[r²SCAN+rVV10] Fe8Ga (I4/mmm): electronic DOS in a window of about ±0.4 eV centered on the Fermi energy = 0.641 states/eV per atom, spin polarisation of the electronic states near the Fermi level = -45.81 %, maximum local spin moment = 2.757 μB